{"compound": "AgAl2Cu2Ni", "space_group": "P4mm", "system": "lithium-on-nickel substitution, 1 in every 4 substituted", "method": "PBE", "substitution energy [eV]": 0.4}